According to MS-B86bl, a (10-11) film of Pd7Ag2 (about 11 Å thick ({311} on the underlying cubic axes)) has a DOS within ~0.2 eV of E_F of 1.393 states/eV per atom.
According to r2SCAN, the (001) surface of Fe6Pt5Ni in Immm (5.6 Å film) has a DOS within ~0.2 eV of E_F of 0.866 states/eV per atom, a spin polarization near the Fermi level of -61.80 % and a maximum site-projected spin moment of 3.417 μ_B.